Cu₅ZnP₂BiAs (Amm2, #38) was studied in PBE, where its volume equals 16.9 Å³ per atom.

cristobalite-type boron orthophosphate (I-4, #82) was studied in PBEsol, where its single-crystal elastic constant C33 equals 167.5 GPa, its single-crystal elastic constant C44 equals 73.90 GPa, its Poisson's ratio (Hill) equals 0.136, its polycrystalline P-wave velocity equals 7.176 km/s, its shear sound speed (polycrystalline) equals 4.657 km/s and its θ_D^el equals 701.4 K.

Within r2SCAN, Na₂NCl (P-6m2, #187) is found to have a density ρ of 2.145 g/cm^3, a mean NN distance of 2.351 angstrom, a lattice constant a of 3.869 angstrom, a lattice constant c of 11.40 angstrom and an avg. NN distance at the Cl site (6 neighbors) of 2.804 angstrom.

ZrHf₂Sr₃O₉ (P4/mmm, #123) was studied in r2SCAN, where its enthalpy of formation equals -3.68 eV/atom.

Within PBEsol, GaSc₂Y₂N₅ (C2/m, #12) is found to have a volume of 12.2 Å³ per atom.

CuAgCl₂ (R-3m, #166) (at 8 GPa) was studied in PBEsol, where its volume equals 16.0 Å³ per atom.

ordered Sn₀.₂₅Ge₀.₇₅S₀.₂₅Se₀.₇₅ (Pmm2, #25) (at 8 GPa) was studied in PBEsol, where its maximum distance from Se to its first-shell neighbors equals 2.855 angstrom and its (V − V_0)/V_0 equals -10.91 %.

ordered Hf₀.₅Ti₀.₅O₂ (P2₁, #4) (+1% uniaxial strain along [100], other dimensions held) was studied in PBE (remark: doubtful), where its hole effective mass (harmonic mean over directions) equals 2.877 mₑ.